First-principles data

[GGA-PBEsol] (0001)-oriented ilmenite nickel titanate surface [No. 148], 13.6 Å film: maximum atom-resolved spin moment = 1.411 Bohr magnetons